| Formula | Space group | Functional | Result | experimental value |
|---|---|---|---|---|
| triclinic C$_{22}$H$_{28}$N$_2$O$_4$ | P$\bar{1}$ | DFT-HSE06 | calculated min. direct gap 3.60 eV; bandgap calculated with spin–orbit coupling (SOC) 3.54 eV | - |
| SbICl4 | P1 | DFT-HSE06 | calculated min. direct gap 1.74 eV; bandgap calculated with spin–orbit coupling (SOC) 1.74 eV; calculated smallest same-k valence-to-conduction gap with SOC 1.76 eV | - |
| ramsdellite titanium dioxide | - | GW (G₀W₀@r2SCAN) | calculated min. direct gap 4.37 eV; VBM quasiparticle weight Z 0.73; quasiparticle weight at the conduction band minimum 0.73 | TiO2 (anatase, I41/amd): smallest direct gap 3.5 eV |
| CeMg2H7 | P4_12_12 | DFT-HSE06 | calculated min. direct gap 3.08 eV | - |
| orthorhombic BaO$_4$Pu | Pbcm | DFT-HSE06 | calculated min. direct gap 2.49 eV | - |
| triclinic C$_{19}$H$_{14}$Au$_2$Cl$_2$NP | P$\bar{1}$ | r2SCAN+rVV10 | calculated min. direct gap 3.19 eV; bandgap calculated with spin–orbit coupling (SOC) 3.04 eV | - |
| triclinic InO$_5$PV | P$\bar{1}$ | DFT-HSE06 | calculated min. direct gap 3.05 eV | - |
| beta-B$_4$Gd$_2$O$_9$ | - | DFT-r2SCAN | calculated min. direct gap 4.62 eV | - |
| Tl2CeU2Se6 | C2/m | DFT-HSE06 | calculated min. direct gap 0.40 eV | - |
| triclinic BaCu$_2$O$_8$V$_2$ | P$\bar{1}$ | DFT-HSE06 | calculated min. direct gap 3.68 eV | - |
| monoclinic Au$_3$ClCs$_6$F$_2$ | C2/m | r2SCAN+rVV10 | calculated min. direct gap 1.96 eV; bandgap calculated with spin–orbit coupling (SOC) 1.92 eV | - |
| Rb3Y3NbS8 | R-3m | DFT-HSE06 | calculated min. direct gap 1.44 eV | - |